DFT results

Calculations on La$_3$AsN (space group #63) with DFT (r2SCAN) yield an enthalpy of formation of -1.31 eV atom⁻¹.
With BEEF-vdW, on RPBE's structures, we obtain for the (110) surface of Rh2As (space group Fm-3m) (slab: large) a H adsorption energy (BEEF-vdW) of -0.29 eV, a S adsorption energy (BEEF-vdW) of -1.10 eV and a hydrogen adsorption energy minus sulfur adsorption energy with the BEEF-vdW functional of 0.81 eV.